First-principles data

Formula, Symmetry, Method, NV (300 K) [per cm³]
CePaSi2O8, I-4m2, DFT-r2SCAN, 1.7e+21